Calculated properties

bare Ru(0001) slab, surface Ru atom (bonded to 9 Ru, and to C and Si of the adsorbate; 0.1 Å above the adsorbate-free surface's top heavy atom) beside the adsorbed product of the step SiMe3* → SiMe2* + Me* (earlier: SiMe3(NMe2) dissociates at its bond to NMe2), coverage 0.99 per nm² by r²SCAN+rVV10 (remark: the product may have lower forms) -> shortest bond length Ru-Ru 2.60 Å, longest bond length Ru-Ru 2.76 Å, bond length Ru-C (to the adsorbate) 2.56 Å, bond length Ru-Si (to the adsorbate) 2.64 Å